First-principles data

Q: What does B2GP-PLYP-D3(BJ)//ωB97X-D3(BJ) give for gaseous TeHPh (name: hydrido(phenyl)tellurium) (remark: not checked against measurements)?
A: The vertical ionization energy is 8.23 eV and the adiabatic ionization energy is 7.84 eV.

Q: What does r2SCAN+rVV10 give for a rearranged form of bare β-Ga2O3(010), after replacing 7.3 O per nm² by S (1.37 nm² cell) (remark: a rebuilt layer, which a real surface needn't reach)?
A: The number of broken back bonds in the cell is 3.

Task: estimate the binary-encounter-Bethe (BEB) theory on Hartree-Fock orbitals with an ωB97M-V threshold result for gaseous InMe(NiPr2) (name: (diisopropylamido)(methyl)indium) (remark: not checked against measurements).
Answer: electron-impact ionization rate coefficient (Maxwellian electrons, kT = 2 eV) 1.1e-15 m³/s, electron-impact ionization rate coefficient (Maxwellian electrons, kT = 3 eV) 6.4e-15 m³/s, electron-impact ionization rate coefficient (Maxwellian electrons, kT = 5 eV) 3.5e-14 m³/s and electron-impact ionization rate coefficient (Maxwellian electrons, kT = 10 eV) 1.7e-13 m³/s

Task: estimate the TASK result for Sn on Zn's site with added H near the interface of amorphous Al2O3 on amorphous InGaZn4O7 (2.3 Å into the amorphous InGaZn4O7 from interface 1) (remark: one site in one model; one charge is only metastable; the glass itself may hold the carrier; the same calculation in HSE06 missed its lab check).
Answer: transition level above valence band of amorphous InGaZn4O7 (+3/+2) 2.65 eV

Task: estimate the RPBE on rescaled r2SCAN geometries result for the V_Nb–F complex in tetragonal NbAl$_{3}$ [I4/mmm, no. 139] (F next to 2 Al, including the vacancy's formation, F taken from HF with release of H2, removed Nb referred to the pure element) (remark: not checked against measurements).
Answer: solution energy (without zero-point energy) 2.48 eV and solution energy (with zero-point energy from r2SCAN) 2.41 eV

Q: What does PBEsol on HSE06 geometries give for a zinc dopant on an aluminum site (Zn$_\text{Al}$) in sapphire (Al$_{2}$O$_{3}$) (charge +1, spin 1, about C3 symmetry, nucleus: Al with 6 O at 1.84 to 1.98 Å, 1.9 Å from the atom with the most spin, mean of 3 alike) (remark: the isotropic part lacks core polarization)?
A: The isotropic ²⁷Al hyperfine coupling a is -4.54 MHz and the axial ²⁷Al hyperfine coupling b (A∥ = a + 2b) is 0.49 MHz.

Task: estimate the transition-state theory on HSE06-D3(BJ)//r2SCAN+rVV10 result for HfCl4 adsorbed on a full inhibitor layer of acetylacetone (enol) (bound by Hacac + OH* → C5H7O2* + H2O; 3.1 per nm²) on amorphous Ta2O5 with 4.7 OH per nm² (1.27 nm² cell, gas at 10 Pa) (remark: not checked against measurements; one patch of a glass that a learned potential made; the slab has a lower form; with estimated vibrations).
Answer: log10 of the equilibrium fractional coverage by the intact molecule, ignoring reactions (250 °C) 0.0

Task: estimate the r²SCAN result for an O atom (bonded to 3 In and 1 Zn; 2.75 Å from the defect) at an O vacancy holding two H (charge +2; as one H on metal and a hydroxyl; the missing O was bonded to 3 In and 1 Zn; nearest metals In at 1.9 Å, In at 2.3 Å, Zn at 2.6 Å, In at 2.8 Å and In at 3.4 Å) in amorphous In-Ga-Zn oxide (In:Ga:Zn = 10:1:1) (remark: such values missed their lab check; a learned potential made the glass).
Answer: quadrupole coupling C_Q of ¹⁷O 2.43 MHz and field-gradient asymmetry η 0.39

Task: estimate the r2SCAN-D4//ωB97X-D3(BJ) result for dissociative electron attachment to gas-phase WF producing W⁻ and F (remark: not checked against measurements).
Answer: thermochemical threshold energy at 0 K 4.73 eV

Task: estimate the harmonic transition-state theory on r2SCAN+rVV10//rev-vdW-DF2 result for the reaction SiBr* → Br* + Si* on Si-terminated C49-TiSi2(021) (axes a < c < b) (remark: the same calculation in rev-vdW-DF2 missed its lab check on barriers).
Answer: log10 of the forward rate constant in s⁻¹ (200 °C) 5.6, log10 of the forward rate constant in s⁻¹ (300 °C) 6.8, log10 of the forward rate constant in s⁻¹ (400 °C) 7.6 and log10 of the backward rate constant in s⁻¹ (300 °C, per site at unit coverages) 4.3

Q: What does rev-vdW-DF2//r2SCAN+rVV10 give for the reaction BuSH → C4H9S* + H* (by C-H scission; BuSH = butanethiol) on clean (10$\bar{1}$0) surface of ruthenium (0.92 nm² cell) (remark: r2SCAN+rVV10 missed its lab check on barriers; its electronic state is in doubt; r2SCAN+rVV10's magnetism here may be an artefact)?
A: The activation barrier (from the adsorbed state) is 0.61 eV and the transition-state energy (relative to the separated reactants) is -1.47 eV.

Q: What does r2SCAN (VASP) give for interstitial Cr at the intrinsic stacking fault on (111) in Ge [Fd-3m] (charge +1) (remark: not checked against measurements)?
A: The segregation energy (on the lowest site in the fault, negative if bound) is -0.086 eV.

Task: estimate the a collision-limit estimate on CCSD(T)//PBE0-D3(BJ) result for the gas-phase reaction MoCl5(PH3) → MoCl5 + PH3 (remark: not checked against measurements).
Answer: log10 of an upper bound on the high-pressure rate constant in s⁻¹ (200 °C) 9.6, log10 of an upper bound on the high-pressure rate constant in s⁻¹ (300 °C) 10.8 and log10 of an upper bound on the high-pressure rate constant in s⁻¹ (400 °C) 11.7

Task: estimate the PBEsol ΔSCF on r2SCAN+rVV10 geometries result for a surface Ti atom (bonded to 6 N; 1.1 Å below the surface's top heavy atom; one of 12 alike) of (111)-oriented TiN with one NH on every N site of the next growth layer (remark: its lab check passed, but had no case like this; an idealized termination).
Answer: core-level Ti 2p3/2 binding-energy shift (relative to the substrate's own line) 0.08 eV

Q: What does r2SCAN+rVV10//PBE0-D3(BJ) give for the gas-phase reaction W2O2F8 → 2 WOF4 (remark: not checked against measurements)?
A: The dissociation enthalpy at 298 K is 63.7 kJ/mol.

Q: What does a collision-limit estimate on CCSD(T)//PBE0-D3(BJ) give for the gas-phase reaction [Li(OEt)]2 → 2 Li(OEt) (remark: not checked against measurements)?
A: The log10 of an upper bound on the high-pressure rate constant in s⁻¹ (200 °C) is -8.0, the log10 of an upper bound on the high-pressure rate constant in s⁻¹ (300 °C) is -3.3 and the log10 of an upper bound on the high-pressure rate constant in s⁻¹ (400 °C) is 0.0.